* CCHCH(O)CHCC* on Ru(101̄1): rev-vdW-DF2 shortest C-Ru distance (adsorbate C, surface Ru) 1.99 Å, shortest O-Ru distance (adsorbate O, surface Ru) 2.00 Å, longest C–C bond in the adsorbed species 1.53 Å, C–O bond distance in the adsorbate 1.46 Å